First-principles data

cubic Cu₄I₃Cl (P4̄3m, cubic) / GFN1-xTB (tight binding) / E_mix (ref. CuI and CuCl, both F4̄3m): 17.68 meV atom⁻¹